When CoCu [P4/nmm] is calculated with MEAM (force field), the bulk modulus is 152 GPa.

We ran PET-MAD-S 1.6+D3(BJ) (machine-learned potential) on Cu3Al2InSe6 [C2] and found that its bulk modulus is 30 GPa.

When HfIn2O7Si [Cm] is calculated with DFT-PBEsol, the bulk modulus is 123 GPa.

When AuNi2Zn [P4/mmm] is calculated with SevenNet-l3i5 (machine-learned potential), the bulk modulus is 143 GPa.

When In2GeTe [I-42d] is calculated with DFT-PBEsol, the bulk modulus is 42 GPa.

When BiGaO6Te [P312] is calculated with SevenNet-l3i5 (machine-learned potential), the bulk modulus is 127 GPa.

When S3Sn2Te5W2 [P1] is calculated with rVV10, the bulk modulus is 27 GPa.

We ran PET-MAD-S 1.6 (machine-learned potential) on Al3B2P4As [Cm] and found that its bulk modulus is 100 GPa.

We ran PET-OMat-S (machine-learned potential) on In2LaMgZn [I-4m2] and found that its bulk modulus is 51 GPa.

When Zr3In2Ga [P4/mmm] is calculated with PET-OMAD-S (machine-learned potential), the bulk modulus is 102 GPa.

We ran PET-OMAD-S (machine-learned potential) on Ag2Au6Sn [Immm] and found that its bulk modulus is 130 GPa.

We ran DFT (r2SCAN) on HfZr3O [Pm-3m] and found that its bulk modulus is 135 GPa.

When As2Fe3P2RuY2 [C2] is calculated with MACE-MPA-0 (machine-learned potential), the bulk modulus is 142 GPa.

We ran MACE-MPA-0 (machine-learned potential) on Co3Ru7 [P-6m2] and found that its bulk modulus is 280 GPa.

We ran DFT-PBEsol on Ge2MoV2 [P4/mbm] and found that its bulk modulus is 195 GPa.

When BaGePdSi2 [I4mm] is calculated with DFT-PBEsol, the bulk modulus is 85 GPa.